First-principles data

Crystal & Case & Method & Defect's donor level, below the conduction-band bottom [eV] & Defect's deepest level, from the nearer band edge [eV] & Defect's acceptor level, above the valence-band top [eV] \\
\hline
alpha-zinc molybdate & Au interstitial & r2SCAN, against HSE06's band edges & 1.22 & 1.22 & 3.87 \\